Simulation summary

- tetragonal titanium monoaluminide in P4/mmm, tetragonal, N interstitial, at 1 bar N2, assuming no compound formation: RPBE on rescaled r2SCAN geometries (remark: not checked against measurements; run without spin, though r2SCAN would give the crystal moments; beyond the dilute limit, so only a formal value) log10 of the nitrogen solubility (atoms per host atom) at 100 °C 17.8, log10 of the nitrogen solubility (atoms per host atom) at 400 °C 7.8, log10 of the nitrogen solubility (atoms per host atom) at 800 °C 3.1
- CHC* dissociation into CH* and C* on Ru(0001) with 3.9 preadsorbed O atoms per nm², supercell area of 1.02 nm²: rev-vdW-DF2 (remark: not checked against measurements) reaction energy for separately adsorbed reactants and products 0.27 eV